rock-salt GeS (Fm-3m) by hybrid DFT (HSE06) → calculated band-gap energy 0.10 eV [expt.: GeS (orthorhombic, Pnma): band gap = 1.74 eV (4.2 K)]
Hg2CoMoO6 (#1) by r2SCAN+U → mass density 6.19 g/cc
Mg2B2O (#166), spin-orbit: if heavy by isotropic Eliashberg theory in r2SCAN → superconducting Tc within the isotropic approximation to Eliashberg theory 13.2 K
CeInNSe2 (#166) by DFT (r2SCAN) → magnetic moment 0.00 μ_B/atom